Formula & Case & Method & d_Au–P (3 nearest P) [Å] & d_Au–In (3 nearest In) [Å] \\
\hline
InP & Au at an interstitial site, in the q = +1 charge state & HSE06 & 2.50 & 2.76 \\